| compound | case | theory | remark | result |
|---|---|---|---|---|
| amorphous SiO2 with 4.1 OH/nm² | reaction O-[C4H12NSi]* + Zr(NMe2)4 → O-Zr(NMe2)3* + [C4H12NSi]NMe2 (Zr(NMe2)4 = tetrakis(dimethylamido)zirconium) at a full inhibitor layer of bis(dimethylamino)dimethylsilane (bound by SiMe2(NMe2)2 + H* → SiC4H12N* + C2H7N; 2.1 per nm²), less one molecule per cell,, 1.45 nm² supercell, gas pressure 10 Pa | transition-state theory on optB88-vdW//r2SCAN+rVV10 | not checked against measurements; one patch of a glass that a learned potential made; the reference layer relaxed to a lower form; the slab has a lower form; with estimated vibrations | log10 of the site-normalised net rate (s⁻¹) at 150 °C, parallel reactions not considered -10.2; log10 of the site-normalised net rate (s⁻¹) at 250 °C, parallel reactions not considered -9.3; log10 of the site-normalised net rate (s⁻¹) at 350 °C, parallel reactions not considered -8.6 |
| a-Si3N4 with an areal density of 4.3 per nm² for NH2 and 4.3 per nm² for NH | reaction Ru(tmm)(CO)3 → Ru(tmm)(CO)2* + CO (Ru(tmm)(CO)3 = tricarbonyl(trimethylenemethane)ruthenium) at a full inhibitor layer of acetylacetone (enol) (bound by Hacac + NH2* → C5H7O2* + NH3; 3.4 per nm²), 1.16 nm² supercell, gas pressure 10 Pa | transition-state theory on HSE06-D3(BJ)//r2SCAN+rVV10 | not checked against measurements; from a constrained structure, not a true saddle; its edge-sharing tetrahedra may be unusually reactive; one patch of a glass that a learned potential made; the final products' energy is unknown; the slab has a lower form; with estimated vibrations | log10 of the site-normalised net rate (s⁻¹) at 150 °C, parallel reactions not considered -72.9; log10 of the site-normalised net rate (s⁻¹) at 250 °C, parallel reactions not considered -59.0; log10 of the site-normalised net rate (s⁻¹) at 350 °C, parallel reactions not considered -49.5 |
| amorphous HfO2 with 6.7 OH/nm² | reaction O-H* + HfI4 → O-HfI3* + HI at a full inhibitor layer of bis(dimethylamino)dimethylsilane (bound by SiMe2(NMe2)2 + H* → SiC4H12N* + C2H7N; 1.7 per nm²), 1.19 nm² supercell, gas pressure 10 Pa | transition-state theory on r2SCAN+rVV10 | not checked against measurements; an unconfirmed saddle; includes a rearrangement of the surface; one patch of a glass that a learned potential made; other bonds change too; with estimated vibrations | log10 of the site-normalised net rate (s⁻¹) at 150 °C, parallel reactions not considered 4.0; log10 of the site-normalised net rate (s⁻¹) at 250 °C, parallel reactions not considered 3.9; log10 of the site-normalised net rate (s⁻¹) at 350 °C, parallel reactions not considered 3.9 |
| pristine TiN(100) | reaction Ru(tmm)(CO)3 → RuC7H6O3* (in which its C bonds to the surface's N; Ru(tmm)(CO)3 = tricarbonyl(trimethylenemethane)ruthenium), 1.16 nm² supercell, gas pressure 10 Pa | transition-state theory on optB88-vdW//r2SCAN+rVV10 | r2SCAN+rVV10 missed its lab check on sticking probabilities; the product can fall back, so it assumes a further step that takes 1 s | log10 of the site-normalised net rate (s⁻¹) at 150 °C, parallel reactions not considered -3.3; log10 of the site-normalised net rate (s⁻¹) at 250 °C, parallel reactions not considered -5.6; log10 of the site-normalised net rate (s⁻¹) at 350 °C, parallel reactions not considered -7.2; log10 of the site-normalised net rate (s⁻¹) at 450 °C, parallel reactions not considered -8.3 |
| amorphous Al2O3 with 7.2 OH/nm² | reaction C2H5* + H2 → C2H6 + H* at a full inhibitor layer of iodoethane (bound by EtI + H* → C2H5* + HI; 4.5 per nm²), 1.11 nm² supercell, gas pressure 10 Pa | transition-state theory on optB88-vdW//r2SCAN+rVV10 | r2SCAN+rVV10 missed its lab check on layers' densities and losses; one patch of a glass that a learned potential made; the slab has a lower form; with estimated vibrations | log10 of the site-normalised net rate (s⁻¹) at 150 °C, parallel reactions not considered -39.1; log10 of the site-normalised net rate (s⁻¹) at 250 °C, parallel reactions not considered -31.2; log10 of the site-normalised net rate (s⁻¹) at 350 °C, parallel reactions not considered -25.9; log10 of the site-normalised net rate (s⁻¹) at 450 °C, parallel reactions not considered -22.1 |
| bare Ru(0001) slab | reaction [C4H10O3P]H* + RuCp2 → [C4H10O3P]Ru(C5H5)* + CpH (RuCp2 = bis(cyclopentadienyl)ruthenium) at a full inhibitor layer of butylphosphonic acid (bound by BuPO3H2 → PC4H10O3* + ½ H2; 5.7 per nm²), 1.57 nm² supercell, gas pressure 10 Pa | transition-state theory on optB88-vdW//r2SCAN+rVV10 | not checked against measurements; from a constrained structure, not a true saddle; the final products' energy is unknown; the reference layer relaxed to a lower form; with estimated vibrations | log10 of the site-normalised net rate (s⁻¹) at 150 °C, parallel reactions not considered -84.0; log10 of the site-normalised net rate (s⁻¹) at 250 °C, parallel reactions not considered -68.0; log10 of the site-normalised net rate (s⁻¹) at 350 °C, parallel reactions not considered -57.1 |
| bare Cu(111) | reaction Hf(OtBu)4 → C16H35HfO4* + H* (by C-H scission; Hf(OtBu)4 = tetrakis(tert-butoxo)hafnium) at a full inhibitor layer of butylphosphonic acid (bound by BuPO3H2 → PC4H10O3* + ½ H2; 5.4 per nm²), 1.48 nm² cell, gas at 10 Pa | transition-state theory on rev-vdW-DF2//r2SCAN+rVV10 | not checked against measurements; a surface atom is drawn up, over an unknown barrier; from a constrained structure, not a true saddle; the final products' energy is unknown; with estimated vibrations | log10 of the site-normalised net rate (s⁻¹) at 150 °C, parallel reactions not considered -36.9; log10 of the site-normalised net rate (s⁻¹) at 250 °C, parallel reactions not considered -30.9; log10 of the site-normalised net rate (s⁻¹) at 350 °C, parallel reactions not considered -26.8 |
| bare Mo(110) slab | reaction Mo(CO)6 → Mo(CO)6* (between the inhibitors) at a full inhibitor layer of trimethylamine (bound by NMe3 → C3H8N* + ½ H2; 3.3 per nm²), 1.54 nm² supercell, gas pressure 10 Pa | transition-state theory on r2SCAN+rVV10 | not checked against measurements; from a constrained structure, not a true saddle; the top may be a constrained point on the way into the layer; with estimated vibrations | log10 of the site-normalised net rate (s⁻¹) at 150 °C, parallel reactions not considered 4.1; log10 of the site-normalised net rate (s⁻¹) at 250 °C, parallel reactions not considered 3.6; log10 of the site-normalised net rate (s⁻¹) at 350 °C, parallel reactions not considered 2.9 |
| bare W(110) slab | reaction [C4H7O]* + Hf(OtBu)4 → OtBu* + [C4H7O]Hf(OtBu)3* (Hf(OtBu)4 = tetrakis(tert-butoxo)hafnium) at a full inhibitor layer of butanal (bound by butanal → C4H7O* + ½ H2; 4.0 per nm²), 1.48 nm² supercell, gas pressure 10 Pa | transition-state theory on optB88-vdW//r2SCAN+rVV10 | not checked against measurements; from a constrained structure, not a true saddle; the final products' energy is unknown; with estimated vibrations | log10 of the site-normalised net rate (s⁻¹) at 150 °C, parallel reactions not considered -51.4; log10 of the site-normalised net rate (s⁻¹) at 250 °C, parallel reactions not considered -43.0; log10 of the site-normalised net rate (s⁻¹) at 350 °C, parallel reactions not considered -37.2 |
| AlN(0001) with θ(NH2) = 0.75 and θ(NH3) = 0.25 per top-layer Al atom | reaction BuPO3H2 → PC4H10O3* + H* (BuPO3H2 = butylphosphonic acid), 1.00 nm² supercell, gas pressure 10 Pa | transition-state theory on HSE06-D3(BJ)//r2SCAN+rVV10 | r2SCAN+rVV10 missed its lab check on sticking probabilities; no saddle was found; the polar slab has an unscreened field; the product can fall back, so it assumes a further step that takes 1 s | log10 of the site-normalised net rate (s⁻¹) at 150 °C, parallel reactions not considered 2.2; log10 of the site-normalised net rate (s⁻¹) at 250 °C, parallel reactions not considered -1.2; log10 of the site-normalised net rate (s⁻¹) at 350 °C, parallel reactions not considered -3.6; log10 of the site-normalised net rate (s⁻¹) at 450 °C, parallel reactions not considered -5.2 |
| Cu2O(100) with a bridging OH density of 5.6 nm⁻², as a model of the native oxide on Cu | reaction butanal → C4H7O* + H* (as an enolate), 1.43 nm² supercell, gas pressure 10 Pa | transition-state theory on r2SCAN+rVV10 | this method missed its lab check on sticking probabilities; a by-product's leaving isn't counted; a lower path may exist; the product can fall back, so it assumes a further step that takes 1 s; with estimated vibrations | log10 of the site-normalised net rate (s⁻¹) at 150 °C, parallel reactions not considered -10.5; log10 of the site-normalised net rate (s⁻¹) at 250 °C, parallel reactions not considered -11.1; log10 of the site-normalised net rate (s⁻¹) at 350 °C, parallel reactions not considered -11.7; log10 of the site-normalised net rate (s⁻¹) at 450 °C, parallel reactions not considered -12.1 |
| hydroxylated monoclinic ZrO2(-111), with 4.5 bridging OH per nm², carrying the product of O-H* + Ru(tmm)(CO)3 → O-Ru(CO)3(tmm·H)* | reaction Ru(CO)3(tmm·H)* + H2 → Ru(CO)2(tmm·H)(H2)* + CO, 1.33 nm² supercell, gas pressure 10 Pa | transition-state theory on rev-vdW-DF2//r2SCAN+rVV10 | not checked against measurements; a lower path may exist; the ligand could probably leave far faster unaided | log10 of the site-normalised net rate (s⁻¹) at 150 °C, parallel reactions not considered -6.5; log10 of the site-normalised net rate (s⁻¹) at 250 °C, parallel reactions not considered -4.2; log10 of the site-normalised net rate (s⁻¹) at 350 °C, parallel reactions not considered -2.7; log10 of the site-normalised net rate (s⁻¹) at 450 °C, parallel reactions not considered -1.6 |